crystal	space group	case	method	carbon–carbon bond distance in the defect centre [angstrom]
4H-SiC	P6₃mc, no. 186	Al_Si–Cᵢ complex, 4H, q = 0, Cs symmetry	HSE06 at r2SCAN's lattice	1.281